Computed values

| crystal | space group | case | method | ΔQ (+2/+1) [amu^½ Å] | maximum displacement of any atom between the q = +2 and q = +1 geometries [angstrom] |
|---|---|---|---|---|---|
| wurtzite AlN | P63mc | Cr on Al's site, net spin 1 μB at charge +2 and 2 μB at charge +1 | r²SCAN | 0.75 | 0.07 |